Task: estimate the scalar-relativistic PBE0 result for an isolated pair of neutral Cr and La atoms (lowest electronic state found, head-on collision, by centre-of-mass energy) (remark: not checked against measurements).
Answer: distance of closest approach (at 1000 eV) 0.615 Å and distance of closest approach (at 3000 eV) 0.4418 Å

Task: estimate the B3LYP-D4/C-PCM result for the first transition state in the aqueous cleavage of the Si-O bond of SiF3-OAs(OH)2 (a cluster model of arsenic-doped oxide) by HF with H3O⁺ (3 further explicit waters, etchant at 1 mol/L, its parts already together, associative path; at this point: Si-F forms and H transfer).
Answer: Si-O distance (bond to the leaving group) 1.596 Å, magnitude of the imaginary frequency 96 cm-1, Si-F distance (forming bond) 2.391 Å and angle between the forming bond and the bond to the leaving group 80 degrees

Task: estimate the r2SCAN+rVV10 result for tBuOH adsorbed on bare TiN(100) (coverage 0.86 per nm², intact) (remark: this method missed its lab check).
Answer: adsorption energy (negative if bound) -0.97 eV

Q: What does r2SCAN+rVV10 with HSE06 band edges give for Zn at the In position (ZnIn) in zinc-blende InSb (#216) (under the most favourable growth conditions for the dopant, Δμ_Zn = 0 eV and Δμ_In = -0.29 eV relative to the elemental phases) (remark: an unsure finite-size correction; not checked against measurements)?
A: The formation energy with Fermi level at valence band top (charge -1) is 0.43 eV and the formation energy with Fermi level in mid gap is 0.25 eV.

Q: What does DD-r2SCAN give for the Cl–F complex (Cl_C–F_i) in 4H-SiC (#186) (lowest-energy configuration for each charge state) (remark: its two charges lie on unlike sites or axes; not checked against measurements)?
A: The transition level above valence band (+2/+1) is 2.35 eV, the pressure coefficient of the transition level's height above the valence band (+2/+1) is 10 meV/GPa and the pressure coefficient of the transition level's depth below the conduction band (+2/+1) is -7 meV/GPa.

Task: estimate the RPBE result for Al on Sc's site paired with one Sc vacancy in Al3Sc (Pm-3m) (remark: not checked against measurements).
Answer: binding energy (positive if they attract) (Sc vacancy and Al on Sc's site) -0.01 eV

Q: What does transition-state theory on r2SCAN+rVV10 give for the reaction MoOCl4 → MoCl4* + O* at a full inhibitor layer of butanethiol (bound by BuSH → C4H9S* + ½ H2; 5.9 per nm²) on bare Mo(110) (1.54 nm² cell, gas at 10 Pa) (remark: not checked against measurements; each molecule is taken to wait as the bound ion; from a constrained structure, not a true saddle; the adsorbed precursor is ionized, so this holds only at about one per cell; the inhibitors move aside, over an unknown barrier; the top may be a constrained point on the way into the layer; with estimated vibrations)?
A: The Arrhenius activation energy of the reaction from the adsorbed state (400 °C) is 1.20 eV, the log10 of the prefactor of the reaction from the adsorbed state in s⁻¹ (400 °C) is 12.2, the log10 of the rate constant of the reaction from the adsorbed state in s⁻¹ (400 °C) is 3.2 and the log10 of the forward rate per site in s⁻¹, ignoring the reverse reaction (400 °C) is 3.1.

Task: estimate the RPBE//r2SCAN+rVV10 result for the reaction Zr* + Htfac(g) → Zr(tfac)* + H* (on O) (tfac = trifluoroacetylacetonate) at a top Zr atom (originally bonded to 6 O) on pristine monoclinic ZrO2(-111) (cell area 1.33 nm²) (remark: not checked against measurements).
Answer: reaction energy of the ligand's uptake -0.86 eV

Task: estimate the ωB97X-D3(BJ) result for gaseous SiH2FI⁻ (doublet, anion of: fluoroiodosilane).
Answer: Si-H distance (center to ligand) 1.497 Å, Si-F distance 1.684 Å, Si-I distance 2.841 Å, F-Si-H angle 100 degrees, F-Si-I angle 162 degrees and H-Si-H angle 108 degrees

Q: What does r2SCAN+rVV10 give for hydrogen-modified NiSi(010) (initially bare, 21.3 adsorbed H/nm², Pnma indexing with b as the smallest lattice constant) (cell area 1.13 nm²) (remark: a rebuilt layer, which a real surface needn't reach; from a provisional projection; the starting surface has a lower form)?
A: The mean ICOHP of the intact back bonds to Si before the modification (surface Ni bonded to 1 H of the added atoms) is -1.86 eV and the mean ICOHP of the intact back bonds to Si after the modification (surface Ni bonded to 1 H of the added atoms) is -2.04 eV.

Q: What does RPBE ΔSCF on r2SCAN+rVV10 geometries give for a surface Al atom (bonded to 6 Ru and 3 Al, and to N and C of the adsorbate; 0.3 Å below the adsorbate-free surface's top heavy atom) beside intact adsorbed pyridine on pristine RuAl (110) facet (coverage 1.00 × 10¹⁴ cm⁻²) (remark: its lab check passed, but had no case like this; its calibration, in a metal, may not carry over)?
A: The core-level Al 2p3/2 binding energy (from the Fermi level, calibrated to one measured line) is 72.21 eV.

Q: What does ωB97M-V//ωB97X-D3(BJ) give for gaseous Si(O)Me2 (name: dimethyloxosilicon)?
A: The root-mean-square radius of the extra electron's orbital in the relaxed anion is 2.1 Å.